{"formula": "K3TcC4N4O2", "sg": "P-1", "case": "neutral K vacancy (6-fold site), 28-atom cell", "xc": "DFT-PBEsol", "remark": "doubtful", "cell spin magnetic moment [μB]": 0.110, "largest on-site spin moment [μB]": 0.252}
{"formula": "cubic FeZrF6", "case": "Ti_Zr defect, on 1 of 4 sublattice sites", "xc": "DFT-r2SCAN", "cell length a [Å]": 8.035, "mean dopant-site bond length (CN = 6) [Å]": 1.930, "atomic volume change ΔΩ/Ω0 [%]": -2.698}